Crystal & Space group & Case & Functional & Highest power factor over relaxation time (300 K) [×10¹⁰ W/(m K² s)] & Highest power factor over relaxation time (600 K) [×10¹⁰ W/(m K² s)] & Highest power factor over relaxation time (900 K) [×10¹⁰ W/(m K² s)] \\
\hline
Bi$_6$O$_8$S & R$\bar{3}$ & electrons & r2SCAN + SOC & 9.1 & 21 & 29 \\